- IrNiSr (space group Imma, no. 74): SevenNet-0 (machine-learned potential) formation enthalpy -0.12 eV atom⁻¹
- Al2V (space group I4/mmm, no. 139): PET-OMat-S (machine-learned potential) (remark: not the ground state) elastic modulus C11 89.28 GPa, elastic modulus C12 154.7 GPa, elastic modulus C13 101.6 GPa, elastic modulus C33 151.0 GPa, elastic modulus C44 108.5 GPa